DFT results

Calculations on the band of the bend of OH bonded to Si (mixed with the Si-O stretch of OH bonded to Si; motion of the slab's own bonds; one mode per cell) at the reacting site before the step O-H* + HfCp(NMe2)3 → O-Hf(NMe2)3* + CpH on OH-terminated α-cristobalite SiO2(101) with 4.9 single Si-OH groups per nm² (cell area 1.6 nm²) with r²SCAN+rVV10 yield a relative contribution of the named vibration to the band of 61 %.